Calculated properties

[optB86b-vdW] bilayer of α-In2Se3-type In2S3, top layer fourfold side down and bottom layer fourfold side up, sliding from AcBbA BcCaB to AcBbA CaAbC stacking, +2% equibiaxial strain, bottom-up stacking notation, uppercase anions (remark: not checked against measurements; a layer's own planes slip at some shifts, so it may keep its form only by symmetry; this method probably binds layers somewhat too strongly; a change to the β form may be easier than sliding): barrier to relative in-plane translation of the layers = 23.90 meV per unit cell, areal sliding energy barrier = 1.760 meV Å⁻²
[r²SCAN+rVV10] bilayer of α-In2Se3-type Al2Se3 (fourfold side down) on α-In2Se3-type Al2Se3 (fourfold side up) sliding from AcBbA BaAcB to AcBbA CbBaC stacking, stacking written from the bottom layer up, anion sites capitalized (remark: not checked against measurements; a change to the β form may be easier than sliding): sliding barrier (out of AcBbA CbBaC stacking) = 13.35 meV per unit cell, sliding barrier per area (out of AcBbA CbBaC stacking) = 1.097 meV/Å², sliding barrier (out of AcBbA BaAcB stacking) = 12.66 meV per unit cell
[r²SCAN+rVV10] antiparallel bilayer of GaSe-type AlSe on PtSe2 sliding from AbC AccA to AbC BaaB stacking, stacking order: bottom → top, anions: uppercase, in-plane lattices: strained to match (remark: not checked against measurements): activation energy for interlayer sliding from AbC BaaB stacking = 16.88 meV per unit cell, sliding barrier per area (out of AbC BaaB stacking) = 1.413 meV/Å², sliding energy barrier per cell from AbC AccA stacking = 14.32 meV per unit cell, peak interlayer shear stress (out of AbC BaaB stacking) = 320 MPa